compound  space group  case  method  remark  energy relative to the ferromagnetic start [meV per Fe atom]
lithium iron telluride (Li₂FeTe₂)  P4̄m2  spins alternating (110) planes  r2SCAN  doubtful: it includes the strain energy of another functional's geometry  -121.4
Fe₃AsO₇  R3m  no spin  PBE  doubtful  549.9